Simulation summary

otherwise clean Si(001)-2×1 with its in-plane lattice constant strained by −1.5%, reaction GeH3* → GeH2* + H* (decomposition of an adsorbed fragment; the group's H moves to a surface Si atom that is three or more bonds from its site, and its Ge atom bonds to a surface Si atom that is bonded to its site) at the two atoms of one dimer (Si-GeH3 and Si-H), surface supercell of 2.29 nm² / r²SCAN+rVV10 (remark: a bare dimer is flat rather than buckled in some state; its electronic state is in doubt; other bonds change too) / zero-point correction to the activation barrier: -0.03 eV